Computed values

compound	symmetry	case	theory	calculated band gap [eV]
Mg₅HgS₄Se₂	P3m1	-4.5% biaxial strain in the (11-20) plane	HSE06 hybrid DFT	2.12